DFT results

RPBE gives a two-dimensional crystal of NbReS₄ a calculated lowest direct band-gap energy E_dir of 1.542 eV. PBE+D3 gives Cd₅SnS₂Se₄ in P3m1, #156 an effective mass of electrons of 0.15 m_0. GGA-PBE predicts that C₁₃Si₃ in P3m1, #156 (remark: doubtful: it includes the strain energy of another functional's geometry) has an E_f of 0.28 eV/atom. r²SCAN+D3(BJ) predicts that Sc3In2N5 in I4/mmm (+1.5% biaxial strain in the (001) plane) has a strain energy per atom of 6.101 meV per atom and an average of the two in-plane principal stresses (tension taken as positive) of 5.334 GPa.